{"formula": "fluorite-type CoSi2", "sg": "Fm-3m", "case": "Zn substituting for Si, 1 in 16", "xc": "PBEsol", "substitution energy [eV]": 1.38}
{"formula": "rock-salt HfC", "sg": "Fm-3m", "case": "O substitutional on C, 1 in 16", "xc": "PBE", "substitution energy [eV]": -4.13}
{"formula": "gamma TiAl", "case": "Si substitutional on Al, 1 in 16", "xc": "LDA", "remark": "doubtful: it includes the strain energy of another functional's geometry", "substitution energy [eV]": -0.59}
{"formula": "Co4GeSi3", "sg": "R3", "case": "Fe substitutional on Co (next to 6 Co, 1 Ge and 6 Si), 1 in 16", "xc": "SCAN", "remark": "doubtful: it includes the strain energy of another functional's geometry", "substitution energy [eV]": 0.51}